Simulation summary

formula & case & method & minimum principal value of the onsite force-constant tensor Φ_ii of the manganese atom [eV/Å²] & intermediate principal on-site spring constant k_mid of manganese [eV/Å²] & on-site spring constant k_max of manganese in the direction of greatest stiffness [eV/Å²] \\
\hline
rutile tin dioxide & manganese dopant on a tin site, neutral, 3 unpaired electrons & PBEsol & 17.7 & 19.6 & 26.8 \\